compound & space group & functional & formation energy per atom [eV per atom] \\
\hline
K2LiAlP2 & Ibam, No. 72 & r2SCAN+rVV10 & -0.80 \\
TlGeSbTe3 & P3m1, No. 156 & r2SCAN+rVV10 & -0.17 \\
NbW & Imma & r2SCAN meta-GGA & -0.05 \\
KIBr2Cl2 & I-42m & r2SCAN+rVV10 & -0.88 \\
Na2CdSn & P63/mmc, No. 194 & r2SCAN+rVV10 & -0.27 \\
lithium aluminum disulfide & P2/m, No. 10 & r2SCAN meta-GGA & -1.37 \\
YZn6Ga2 & P4/mmm, No. 123 & r2SCAN+rVV10 & -0.26 \\
HfTiCl4 & Pmmn, No. 59 & r2SCAN+D4 & -1.85 \\
Cs2CuGeBr2Cl4 & I4/mmm & r2SCAN+rVV10 & -1.42 \\
TlAs & P-3m1, No. 164 & r2SCAN meta-GGA & 0.06 \\
NaCu2ZnS3 & R3m, No. 160 & r2SCAN meta-GGA & -0.70 \\
BaGa3SCl3 & Pm-3m, No. 221 & r2SCAN+D3 & -1.09 \\